First-principles data

Compound; System; Method; Remark; Result
gaseous dimethylamine (HNMe2); "C atom (bonded to 3 H and N; one of 2 alike), one molecule in free space"; PBEsol ΔSCF on r2SCAN+rVV10 geometries; -; "C 1s core ionization energy (vacuum-level reference, calibrated using one measured peak) 291.41 eV; C 1s chemical shift referenced to the carbon atom bonded to 4 H in the free CH4 molecule 0.57 eV"
hydroxylated anatase TiO2(001), with 4.7 terminal OH per nm²; "C atom (in C5H16NSi, which has no bond to the surface; bonded to 3 H and N; one of 2 alike) of reacted SiMe3(NMe2) (turned into C5H16NSi (with H from the slab, with no bond to the surface)), coverage 0.78 per nm²"; HSE06 ΔSCF on r2SCAN+rVV10 geometries; "its lab check passed, but had no case like this; the real surface's full reconstruction is left out; other products may be lower"; C 1s binding energy (referenced to the vacuum level of the adsorbate-free surface, calibrated to one measured line) 292.19 eV